Calculated properties

We ran DFT-r2SCAN on InAl3N4 (Cm) and found that its specific heat capacity at 300 K is 0.523 J/(g K).